According to DFT-PBEsol, Nb6CN2 in P-3m1 ((0001) in-plane biaxial strain of -3%) has a volume of 13.0 Å³/atom.